DFT results

When S migration by the interstitial mechanism in Si3N4 (β-phase, charge 0) is calculated with r²SCAN (remark: this method missed its lab check), the migration barrier (along [0 0 1]) is 0.77 eV.
When the (100) surface of InAlCl4 in Pnma (ending in Cl over AlCl2 and In) is calculated with r²SCAN+rVV10, the empty surface states below conduction bottom is 0.16 eV and the tensile surface stress averaged over directions is 0.1 N/m.
We ran HSE on Al on Zr's site next to Mg on Zr's site in monoclinic ZrO2 in P21/c (remark: the host may rearrange around Al_Zr–Mg_Zr(-1)) and found that its transition level above valence band (-1/-3) is 1.98 eV and its transition level below conduction band (-1/-3) is 3.23 eV.
When the (100) facet of ordered Mg0.25Cd0.75Se in P-43m (outermost layer half a layer of Cd, subsurface 2 Se) is calculated with r²SCAN+rVV10, the surface energy is 0.60 J/m².
We ran DD-RSH-CAM on C on Ga's site in OsGa3 in P42/mnm (site 4c at 0 0.5 0) and found that its transition level above valence band (+1/0) is 0.93 eV and its transition level below conduction band (+1/0) is 0.01 eV.
We ran r²SCAN+rVV10 with HSE06 band edges on S on N's site in C12H16CaK2N12O16 in C2/m (site 4g at 0 0.15 0) (remark: further charges may be stable) and found that its transition level above valence band (+1/-1) is 3.94 eV and its transition level below conduction band (+1/-1) is 2.26 eV.
We ran r²SCAN on a random alloy of V0.75Fe2.25Se4 in C2/m and found that its mixing energy is 21.2 meV/atom, its interaction parameter is 0.264 eV per shared site, its density is 5.90 g/cm³ and its volume above Vegard's law is -5.0 %.
When C on N's site next to Y on Al's site in wurtzite AlN in P63mc is calculated with HSE (remark: C_N–Y_Al(+4) may not be converged; C_N(+4) may not be converged), the binding energy (positive if they attract) (C_N(+4) + Y_Al(0) → C_N–Y_Al(+4)) is 1.39 eV.